Computed values

trigonal V2MnBaK2O8 [P-3m1, no. 164] by HSE06 hybrid DFT → maximum local spin moment 4.544 Bohr magnetons
KLiMnCl6 [P312] by HSE06 hybrid DFT → maximum local spin moment 3.236 Bohr magnetons
orthorhombic CdPrTlSe3 [Cmcm, no. 63], lattice parameters set to CsPrCdSe3 values by HISS → maximum local spin moment 1.994 Bohr magnetons
WV2S2Se4 [P3m1] by HSE06+D3(BJ) → maximum local spin moment 1.238 Bohr magnetons
tetragonal MnZnAsO [P4/nmm, no. 129], parallel spins by WC → maximum local spin moment 3.653 Bohr magnetons
orthorhombic Bi3FeO7 [C222_1, no. 20] by HSE12 (remark: not the ground state) → maximum local spin moment 3.816 Bohr magnetons
monoclinic OsRb4O4 [C2/m, no. 12] by r2SCAN meta-GGA → maximum local spin moment 1.359 Bohr magnetons
Sr2NiTeO6 [Immm], spins parallel by LDA (VWN) → maximum local spin moment 1.131 Bohr magnetons
trigonal GaFeRbF6 [P312, no. 149], under +2.4% shear between [0001] and [1-100] by LDA+U → maximum local spin moment 3.783 Bohr magnetons
β1-potassium hexafluorouranate(IV) by GGA-PBEsol → maximum local spin moment 1.671 Bohr magnetons
VAl4 [Im-3m] by r2SCAN meta-GGA → maximum local spin moment 0.812 Bohr magnetons, ν (Hill average) 0.250, longitudinal sound velocity vl (polycrystalline) 7.330 km s⁻¹, transverse elastic wave velocity in the polycrystal 4.234 km s⁻¹, Debye temperature (elastic) 516.7 K
tetragonal NiCs2F5 [P4/mmm, no. 123] by LDA+U → maximum local spin moment 2.180 Bohr magnetons
wolframite-type manganese molybdate [P2/c, no. 13], (001) biaxial strain, ε∥ = -2.25%, ε⊥ = 0 by r2SCAN meta-GGA → maximum local spin moment 4.309 Bohr magnetons, ΔE vs. the undeformed cell 11.07 meV per atom, mean in-plane stress (negative in compression) -7.193 GPa
rhombohedral VCoSr3O6 [R-3c, no. 167] by r2SCAN meta-GGA → maximum local spin moment 2.360 Bohr magnetons
CdLa2MnO6 [R-3] by DD-RSH-CAM → maximum local spin moment 2.977 Bohr magnetons
rhombohedral CrCsTe2 [R3m, no. 160] by HSE06 hybrid DFT → maximum local spin moment 3.355 Bohr magnetons
rhombohedral Mn2Ag2NiO6 [R3, no. 146], pressurized to 2 GPa by HSE06 hybrid DFT → maximum local spin moment 2.986 Bohr magnetons
tetragonal VLuNO [P4/mmm, no. 123], +4.5% isotropic strain within the (001) plane by r2SCAN meta-GGA → maximum local spin moment 2.431 Bohr magnetons, ΔE vs. the undeformed cell 56.52 meV per atom, mean in-plane stress (negative in compression) 15.78 GPa
tetragonal GaFeCr2N [P4/mmm, no. 123], +2.4% isotropic strain within the (001) plane by HSE06 hybrid DFT → maximum local spin moment 2.571 Bohr magnetons
trigonal PtCrF6 [P-31c, no. 163], lattice parameters set to CoPtF6 values by HSE06 hybrid DFT → maximum local spin moment 2.895 Bohr magnetons
orthorhombic FePdOTe [Pmmn, no. 59], ↑↓↑↓ spin order by HSE06 hybrid DFT → maximum local spin moment 3.750 Bohr magnetons
RbMgCrI6 [P312] by DFT-LDA → maximum local spin moment 2.822 Bohr magnetons
monoclinic RuMnBr6 [C2/m, no. 12], (010) biaxial strain, ε∥ = -2.4%, ε⊥ = 0 by HSE06 hybrid DFT → maximum local spin moment 4.501 Bohr magnetons
tetragonal GdNbO4 (gadolinium niobate) [I4_1/a, no. 88], -1.2% isotropic strain within the (001) plane by GGA-PBEsol → maximum local spin moment 6.782 Bohr magnetons, ΔE vs. the undeformed cell 3.971 meV per atom, mean in-plane stress (negative in compression) -3.991 GPa